{"formula": "Au1 Pd1 Sn1", "sg": "F4̄3m, no. 216", "xc": "GGA-PBEsol", "remark": "without LO-TO splitting", "highest optical phonon frequency at Γ [cm^-1]": 165}
{"formula": "Hg2 Mg1 S6 Zn3", "sg": "P3m1, no. 156", "case": "at 2 GPa", "xc": "GGA-PBEsol", "remark": "without LO-TO splitting", "highest optical phonon frequency at Γ [cm^-1]": 396}
{"formula": "LiTaOsGe", "sg": "F-43m", "xc": "PET-OMat-S (machine-learned potential)", "remark": "without LO-TO splitting", "highest optical phonon frequency at Γ [cm^-1]": 414}
{"formula": "Cd1 Hg1 Te2", "sg": "P3m1, no. 156", "xc": "rVV10", "remark": "without LO-TO splitting", "highest optical phonon frequency at Γ [cm^-1]": 146}
{"formula": "ferroelectric LiTaO₃", "sg": "R3c, no. 161", "case": "+0.8% biaxial strain in the (10-10) plane", "xc": "r²SCAN", "remark": "without LO-TO splitting", "highest optical phonon frequency at Γ [cm^-1]": 911}
{"formula": "Ga2 S2 Te1", "sg": "I4₁md, no. 109", "xc": "r²SCAN", "remark": "without LO-TO splitting", "highest optical phonon frequency at Γ [cm^-1]": 384}
{"formula": "Pb7 S8 Sn1", "sg": "Fm3̄m, no. 225", "xc": "PET-OMat-S (machine-learned potential)", "remark": "without LO-TO splitting", "highest optical phonon frequency at Γ [cm^-1]": 230}
{"formula": "Ga1 Rh1 S1", "sg": "Pmn2₁, no. 31", "case": "-2% uniaxial strain along [010]", "xc": "HSE06", "remark": "without LO-TO splitting", "highest optical phonon frequency at Γ [cm^-1]": 429}
{"formula": "Cd2 Hg2 Mg1 S5", "sg": "Imm2, no. 44", "xc": "GGA-PBEsol", "remark": "without LO-TO splitting", "highest optical phonon frequency at Γ [cm^-1]": 348}
{"formula": "Cu1 Nb1 O3", "sg": "C2/m, no. 12", "case": "-1% biaxial strain in the (001) plane", "xc": "MACE-MPA-0+D3(BJ) (machine-learned potential)", "remark": "without LO-TO splitting", "highest optical phonon frequency at Γ [cm^-1]": 859}
{"formula": "Ge4 Nb3 Ti1 Zr4", "sg": "I4̄2m, no. 121", "xc": "HSE06", "remark": "without LO-TO splitting", "highest optical phonon frequency at Γ [cm^-1]": 326}
{"formula": "As1 In4 Sb3", "sg": "Pmm2, no. 25", "xc": "r²SCAN", "remark": "without LO-TO splitting", "highest optical phonon frequency at Γ [cm^-1]": 203}
{"formula": "Mo1 Ti3", "sg": "Cmmm, no. 65", "xc": "GGA-PBEsol", "remark": "without LO-TO splitting", "highest optical phonon frequency at Γ [cm^-1]": 262}
{"formula": "CsCl-type TiRu", "xc": "r²SCAN", "remark": "without LO-TO splitting", "highest optical phonon frequency at Γ [cm^-1]": 228}
{"formula": "Al3 Ir1 Mo3 Rh1", "sg": "P3m1, no. 156", "xc": "GGA-PBEsol", "remark": "without LO-TO splitting", "highest optical phonon frequency at Γ [cm^-1]": 384}
{"formula": "Cd1 Cl6 K1 Sb1", "sg": "P312, no. 149", "case": "-1% biaxial strain in the (0001) plane", "xc": "r²SCAN", "remark": "without LO-TO splitting", "highest optical phonon frequency at Γ [cm^-1]": 250}